r2SCAN meta-GGA predicts that Hg3STe2 (space group Cc) has a highest zone-centre vibration of the computed cell of 240.8 cm⁻¹.
MACE-MPA-0 (machine-learned potential) gives Pd₃Nb₂ (space group Immm, orthorhombic) a bulk modulus of 179 GPa.
DFT (PBEsol) gives CaHP (space group Pnma, orthorhombic) (remark: without LO-TO splitting) a highest zone-center phonon of 2107 cm⁻¹.
PBEsol+DMFT gives BiNiHf (space group F-43m, cubic) (-3% biaxial strain in the (110) plane) a largest lasting moment of a d shell in the paramagnet of 0.029 μB, a largest instantaneous moment of a d shell of 0.968 μB and a mass enhancement of the quasiparticles of 1.051.
r²SCAN+D3(BJ) predicts that AuKS₂ (space group P4/mbm, tetragonal) (remark: doubtful: it includes the strain energy of another functional's geometry) has a formation energy of -0.7 eV per atom.
SevenNet-0 (machine-learned potential) predicts that Ge₃Si₂C (space group P3m1, trigonal) (-0.5% biaxial strain in the (10-10) plane) has a lowest optical phonon at the zone centre (negative if imaginary) of 71.33 cm⁻¹.
r2SCAN meta-GGA gives GaB₂As₃ (space group P3m1, trigonal) (remark: without LO-TO splitting) a highest zone-center phonon of 668 cm⁻¹.
PET-OMat-S (machine-learned potential) predicts that Zn₄CdSe₂Te₃ (space group R3m, rhombohedral) has a formation energy of -0.5 eV per atom.